When the ligand transfer F* + TiCl4 → Cl* + TiFCl3, which hands Cl to the added Zn atom (originally bonded to 5 F) on ZnF2(110) with one added ZnF2 unit (1.65 nm² cell) is calculated with RPBE//r2SCAN+rVV10 (remark: not checked against measurements), the energy of the most stable bound state found, relative to the separated reactants is -0.55 eV.
We ran r2SCAN on As at the Ga site near the GaAs(110) interface with HfO2 on top (interface 2 (HfO2 at the lower (110) face of GaAs), 1.1 Å into GaAs, bonded to 3 As + 1 O) (remark: one site in one model; one charge is only metastable; includes a wider rearrangement of the stack; not converged with the cell's size; the same calculation in HSE06 missed its lab check) and found that its defect transition level (0/-1) above E_V of GaAs is 0.87 eV.
We ran harmonic transition-state theory on RPBE//rev-vdW-DF2 on the reaction RuOF4* → RuOF3* + F* on Ru(0001) precovered with 4.9 C2H5 per nm² (1.02 nm² cell) (remark: the layer has a lower arrangement that the search missed; the layer rearranges into a higher form than its reference, and a lower one may exist; the search may have missed a lower arrangement of the layer; the barrier may be far too high, as the top wasn't joined to the reactant; no saddle, as the path falls straight to the products; may be too fast, as any rise to the separated fragments isn't counted) and found that its log10 of the forward rate coefficient in s⁻¹ at 200 °C is 10.9, its log10 of the forward rate coefficient in s⁻¹ at 300 °C is 11.3 and its log10 of the forward rate coefficient in s⁻¹ at 400 °C is 11.5.
We ran r2SCAN+rVV10 on a C atom (in C4H10Ga; bonded to 3 H and C; one of 2 alike) of reacted GaEt3 (split into C4H10Ga (on O) and C2H5 (on Zn)) on hydroxylated (0001) surface of wurtzite ZnO with 5.6 bridging OH groups per nm² (surface coverage 0.92 nm⁻²) (remark: the slab has an unscreened polarization field; other products may be lower) and found that its length of the C–H bond is 1.09 Å, its interatomic distance between bonded C atoms is 1.53 Å and its vertical offset Δz from the highest non-H atom of the pre-adsorption surface is 4.7 Å.
We ran r2SCAN+rVV10 on rev-vdW-DF2 geometries on an ordered monolayer of the thiol C12H10S (R-SH → RS* + ½ H2, R = biphenyl-4-yl) on adsorbate-free RuAl(110) (packing density 3.19 molecules/nm², 2 per supercell) (remark: not checked against measurements; r2SCAN+rVV10's magnetism here may be an artefact; a ring has leant over, and binds through its carbons) and found that its reaction energy per molecule relative to the uncoated surface and gas-phase molecules (negative = favorable) is -3.01 eV.
We ran transition-state theory on HSE06-D3(BJ)//r2SCAN+rVV10 on the reaction As(CH3)3(g) → As(CH3)2* + CH3* (dissociative adsorption; As(CH3)2 goes to the As atom and CH3 to the Al atom) at two bonded surface atoms (bare Al and bare As) on clean (110) surface of AlAs (1.36 nm² supercell) (remark: r2SCAN+rVV10 missed its lab check on barriers) and found that its lg(r/s⁻¹) per vacant site for reaction from the gas phase at 400 °C and 1 Torr is -3.7, its lg(r/s⁻¹) per vacant site for reaction from the gas phase at 550 °C and 1 Torr is -2.8, its lg(r/s⁻¹) per vacant site for reaction from the gas phase at 700 °C and 1 Torr is -2.1, its log10 of the rate constant (s⁻¹) for reaction from the adsorbed state at 400 °C is -2.9, its log10 of the rate constant (s⁻¹) for reaction from the adsorbed state at 550 °C is 0.0 and its log10 of the rate constant (s⁻¹) for reaction from the adsorbed state at 700 °C is 2.1.
We ran DD-r2SCAN on V_Si-B_Si in zinc-blende GeSi (alloy with ordered site occupancy, spin-only moment 1 μ_B at charge state 0, 2 μ_B at charge state -1) (remark: the spin is unsure; such values missed their lab check) and found that its FWHM at 0 K of the luminescence from electron capture by a centre of charge 0 is 0.09 eV and its emission FWHM at 0 K for hole capture in charge state -1 is 0.05 eV.
We ran rev-vdW-DF2 on the HfSi(210) surface reaction SiHCH3* → SiCH3* + H* (Si-terminated slab, cell edges b < c < a) (remark: not checked against measurements) and found that its reaction energy for separately adsorbed reactants and products is 0.52 eV.
When SiMe4 adsorbed on bare GaN(10-10) (molecular adsorption, coverage 1.01 nm⁻²) is calculated with r2SCAN+rVV10, the net QTAIM charge of the adsorbate is 0.03 e and the change in vacuum level on adsorption is -0.72 eV.
When a Zn atom (neighbours O at 1.94, 1.95 and 1.99 Å; H at 1.80 Å; nearest metal Zn at 2.92 Å; 1.8 Å from the defect) at an O vacancy holding one H (charge -1; as H on metal; the missing O was bonded to 2 In and 2 Zn; nearest metals Zn at 1.8 Å, In at 1.8 Å, Zn at 2.3 Å, In at 2.3 Å and Zn at 3.3 Å) in In-Zn-O in the amorphous phase (In:Zn at. ratio 2:1) is calculated with r2SCAN ΔSCF (remark: not checked against measurements; a learned potential made the glass; the structure isn't a minimum in HSE06; it may ionize in a larger cell; metals trap two of the electrons, and in HSE06 such forms are almost never as stable as charge +1; without the cell's charged background, about 0.2 eV higher per unit of positive charge), the Zn 2p chemical shift in binding energy, referenced to the average of all Zn sites in the defect-free film is 0.12 eV.
When the band of the C-C stretch of CH2 bonded to C and Si (mixed with the rock of CH3 bonded to C; the higher in wavenumber of 2 such; one mode per cell) at the reacting site after the step N-H* + Si(nPr)Cl3 → N-Si(nPr)Cl2* + HCl on (0001) surface of β-Si3N4 bearing 6.0 NH2 and 6.0 NH per square nanometer (cell area 1.5 nm²) is calculated with rev-vdW-DF2 (remark: the product may have lower forms), the d_avg of the bonds involved in the stretching mode is 1.532 Å.
We ran rev-vdW-DF2 on the reaction CH3C(CH2)(CH3)NH2* → CH3C(CH)(CH3)NH2* + H* on Co(0001) (remark: not checked against measurements) and found that its reaction energy for separately adsorbed reactants and products is -0.27 eV.
When the reaction MoHCp(CO)3* + H* → MoH(CO)3* + CpH* on Mo(110) precovered with 11.4 H per nm² (surface cell area 1.75 nm²) is calculated with harmonic transition-state theory on RPBE//rev-vdW-DF2 (remark: it may split as it lands; the barrier may be far too high, as the path may not begin at the reactant's lowest pose; the path's real top is probably higher; only an estimate, as no saddle converged; may be too fast, as any rise to the separated fragments isn't counted), the log10 of the forward rate coefficient in s⁻¹ per surface site at 200 °C, for unit coverages of the reactants is -26.1, the log10 of the forward rate coefficient in s⁻¹ per surface site at 300 °C, for unit coverages of the reactants is -19.0 and the log10 of the forward rate coefficient in s⁻¹ per surface site at 400 °C, for unit coverages of the reactants is -14.0.
When C on O's site next to Cl on O's site in alpha-Al2O3 (R-3c) (charge 0, spin 1/2, about C1 symmetry) is calculated with HSE06, the total aluminum spin population is 0.10 electrons, the total carbon spin population is 0.73 electrons, the total chlorine spin population is 0.06 electrons and the total oxygen spin population is 0.11 electrons.
We ran HSE06 on diffusion of oxygen-site fluorine via oxygen vacancies in cubic scandium oxide (path: the lowest for long-range travel, charge +1) (remark: a rival form or path lies close; not checked against measurements) and found that its ΔP_min, lowest principal value of the transition-state elastic dipole tensor less the orientational average of the ground-state one (P > 0 for expansion) is -2.0 eV, its middle eigenvalue of ΔP = P_saddle − ⟨P_ground state⟩, with ⟨ ⟩ the average over orientations (positive for lattice expansion) is 2.0 eV and its largest principal value of the saddle-point elastic dipole tensor relative to the orientationally averaged ground-state dipole tensor (positive for lattice expansion) is 8.4 eV.
We ran r2SCAN+rVV10 on the band of the O-H stretch of OH bonded to Si (one mode per cell) at the reacting site before the step B-O-H* + Hf(NMe2)4 → B-O-Hf(NMe2)3* + HNMe2 (earlier: BCl3 binds at O-H and loses Cl as HCl, then H2O replaces the grafted group's Cl with OH, releasing HCl (twice)) on (101)-oriented alpha-cristobalite SiO2 with 4.9 Q3 Si-OH surface sites per nm² (cell area 1.6 nm²) and found that its d_avg of the bonds involved in the stretching mode is 0.965 Å and its Cartesian harmonic force constant k coupling the two atoms along their bond is 48.8 eV/Å².
We ran HSE06 on r2SCAN geometries on an O atom (bonded to 3 Ga and 1 Zn; 3.72 Å from the defect) at an O vacancy holding two H (charge +2; as one H on metal and a hydroxyl; the missing O was bonded to 2 Ga and 1 Zn; nearest metals Ga at 1.7 Å, Ga at 1.9 Å, Zn at 2.3 Å, Zn at 2.7 Å and Ga at 3.4 Å) in amorphous Ga-Zn oxide (Ga:Zn = 1:1) (remark: such values missed their lab check; a learned potential made the glass) and found that its ¹⁷O NMR quadrupolar coupling parameter C_Q is 4.05 MHz.
When the etch step F2(g) → F (on the site's neighbour Si) + F (on the site's own Si), with the surface's Si-Si parted (the first reaction of F2 near the Si-Si back bond of (*Si)(*SiF)2SiF) on fluorine-terminated silicon (110) with one Si-F bond per top-layer atom (1.25 nm² surface cell) is calculated with HSE06-D3(BJ)//r2SCAN+rVV10 with a ωB97M-V cluster correction (remark: not checked against measurements), the reactant adsorption energy (negative if bound) is -0.08 eV and the reaction energy ΔE_r (product relative to isolated reactants) is -7.08 eV.
We ran harmonic transition-state theory on r2SCAN+rVV10//rev-vdW-DF2 on the reaction Ta(N(CH3)2)5* → Ta(N(CH3)2)4* + N(CH3)2* on N-terminated ε-TaN(10-11) (remark: the same calculation in rev-vdW-DF2 missed its lab check on barriers) and found that its log10 of the forward rate coefficient in s⁻¹ at 200 °C is 10.4, its log10 of the forward rate coefficient in s⁻¹ at 300 °C is 10.9, its log10 of the forward rate coefficient in s⁻¹ at 400 °C is 11.3 and its common logarithm of the rate constant of the back reaction in s⁻¹ per site, at 300 °C and unit coverages is -12.0.
When the first activated complex in the rupture of the Si-Ge bond of the SiGe model cluster Si(OH)3-Ge(SiH3)3 by H2O in aqueous medium (3 further explicit waters, in pure water, associative path; at this point: Si-O forms) is calculated with ωB97M-V/SMD//B3LYP-D4, the Wiberg bond index of the Si–Ge bond to the leaving group is 0.85, the IAO-derived charge of the silicon center is 1.59 e, the net atomic charge of the leaving Ge from IAO population analysis is -0.37 e and the Wiberg bond order of the Si–O bond being formed is 0.21.
When Cu_Ga at the perfect screw dislocation in GaAs (gallium arsenide) (F-43m, #216) (Burgers vector 1/2⟨110⟩, line along ⟨110⟩, core structure: glide set, reconstructed with a double period, one defect per 16.0 Å of line) is calculated with r2SCAN, the distance between Cu and its closest neighboring atom at the core, charge 0 is 2.27 Å, the Loewdin partial charge of the copper atom at the dislocation core, for overall defect charge 0 is 0.68 e, the lowest-energy site to core center distance (q = 0) is 1.5 Å and the excess Voronoi volume, in the undecorated dislocation core, of the lowest-energy site for defect charge 0 is 5.3 %.
When an O atom (bonded to 4 In; 2.64 Å from the defect) at an O vacancy (charge 0; the missing O was bonded to 3 In and 1 Zn; nearest metals In at 2.0 Å, In at 2.1 Å, Zn at 2.5 Å, In at 2.7 Å and Zn at 2.9 Å) in amorphous In-Ga-Zn oxide (In:Ga:Zn = 3:1:1) is calculated with r2SCAN (remark: not checked against measurements; a learned potential made the glass; it may ionize in a larger cell; with the core hole its sign may differ), the ΔE_B(O 1s, initial state) with respect to the pristine-film O average is 0.49 eV and the initial-state chemical shift of the O 1s XPS binding energy from the same atom's defect-free value is 0.19 eV.
When an O atom (of a hydroxyl; neighbours Zn at 2.07 Å (which has 4 O), Zn at 2.07 Å (4 O), In at 2.26 Å (6 O); H at 0.967 Å; 0.97 Å from the defect) at an O vacancy holding two H (charge +2; as one H on metal and a hydroxyl; the missing O was bonded to 4 In; nearest metals In at 2.1 Å, In at 2.3 Å, In at 2.3 Å, In at 2.6 Å and Ga at 3.5 Å) in a-InGaZnO (In:Ga:Zn = 3:1:2) is calculated with HSE06 ΔSCF on r2SCAN geometries (remark: a learned potential made the glass; without the cell's charged background, about 0.2 eV higher per unit of positive charge), the O 1s chemical shift in binding energy, referenced to the average of all O sites in the defect-free film is 1.90 eV.
When α-Ga2O3 (R-3c) doped with W on 6.25% of the Ga sites (2.6×10²¹ cm⁻³) (periodic dopants in charge state q = 0, undoped lattice parameters from r2SCAN, w/o SOC) is calculated with TASK on r2SCAN geometries (remark: not checked against measurements), the root-mean-square matrix element for electron scattering by dopants, multiplied by the cell volume, at wavevector transfer 0.86 Å⁻¹ and 1.91 eV from the band edge is 15 eV Å³.